Calculated properties

Ag2Al2TeSe3 [Pm] / MS1 / energy of mixing from AgAlTe2 and AgAlSe2 in the Pmn21 structure: 12.35 meV/atom